{"compound": "AuPd3Cr (001)", "space_group": "C2/c, #15", "system": "4.5 Å film", "method": "DFT-HSE06", "remark": "not the ground state; doubtful: it includes the strain energy of another functional's geometry", "surface energy [J/m²]": 1.2}
{"compound": "BiSO3F", "space_group": "P21/m", "system": "(010) surface, 14.2 Å film", "method": "HLE16", "ionization potential [eV]": 8.1}
{"compound": "Ga3La (100)", "space_group": "C2/m, #12", "system": "10.9 Å film", "method": "DFT-HSE06", "work function [eV]": 3.7}
{"compound": "Ni2Ti2HfSi3", "space_group": "Pm, #6", "system": "neutral nickel vacancy defect (3-fold site), 32-atom cell, from the pure elements", "method": "DFT-HSE06", "remark": "doubtful: it includes the strain energy of another functional's geometry", "formation energy [eV]": 1.0}